{"compound": "U", "space_group": "Cmcm", "lab value": "transverse speed of sound 1940 m/s, or 1.94 km/s (293 K), Debye temperature 248 K (calorimetric, low-temperature limit)", "method": "BEEF-vdW", "transverse sound velocity v_t of the polycrystalline aggregate [km s⁻¹]": 2.349, "Debye temperature (elastic) [K]": 282.8}
{"compound": "C2H6Hg", "space_group": "P21/c", "system": "at 2 GPa", "method": "r2SCAN+D3(BJ)", "calculated bandgap [eV]": 4.6}
{"compound": "MnP-type MoAs", "space_group": "Pnma", "system": "+1.5% uniaxial strain along [010], other dimensions held", "method": "HSE06", "DOS near E_F (about ±0.2 eV) [states/eV per atom]": 0.362, "strain energy per atom [meV/atom]": 3.073, "applied uniaxial stress (σ > 0 for tension) [GPa]": 4.068}
{"compound": "CuPb2O2ClBr", "space_group": "I4mm", "method": "PBEsol", "heat of formation [eV/atom]": -1.0}
{"compound": "C16H24Cl2N2O4", "space_group": "P-1", "method": "HSE06+D3", "calculated bandgap [eV]": 2.6}
{"compound": "TaTi5", "space_group": "P-62m", "system": "under uniaxial strain of -1.2% in the [0001] direction", "method": "r2SCAN+SOC", "DOS near E_F (about ±0.2 eV) [states/eV per atom]": 1.330, "strain energy per atom [meV/atom]": 1.265, "applied uniaxial stress (σ > 0 for tension) [GPa]": -2.146}
{"compound": "SnCu4Sc", "space_group": "F-43m", "method": "HSE06", "DOS near E_F (about ±0.2 eV) [states/eV per atom]": 0.556}
{"compound": "Mn2FePdNi2", "space_group": "P3m1", "method": "r²SCAN", "DOS near E_F (about ±0.2 eV) [states/eV per atom]": 0.619, "DOS spin polarization near E_F [%]": -57.01, "largest local magnetic moment (spin contribution) [μ_B]": 3.777}
{"compound": "Nb2C", "space_group": "P-3m1", "lab value": "Nb2C (Mo2C type, hexagonal, P63/mmc): formation enthalpy -190 kJ/mol (298 K)", "method": "HSE06", "heat of formation [eV/atom]": -0.7}
{"compound": "Zn3SnHg2S6", "space_group": "P1", "method": "AM05", "remark": "doubtful: it includes the strain energy of another functional's geometry", "heat of formation [eV/atom]": -0.4}
{"compound": "InB3SbAs3", "space_group": "P1", "method": "PBEsol", "bulk modulus [GPa]": 94}
{"compound": "Mg2RhAl3", "space_group": "R-3m", "system": "at 10 GPa", "method": "BLYP", "atomic volume [Å³ per atom]": 16}